Simulation summary

crystal	space group	system	functional	remark	result
Pb2RuSnO6	P4/mmm	at 15 GPa	PBE	doubtful	magnetic moment per atom 0.11 μ_B/atom
Hg5 S4 Te1	I-4m2	-	PBEsol	-	density 7.684 g/cm^3; avg. NN distance r_NN 2.585 Å; lattice parameter a 4.268 Å; unit-cell edge length c 29.86 Å; mean Hg-site bond distance (CN = 4) 2.607 Å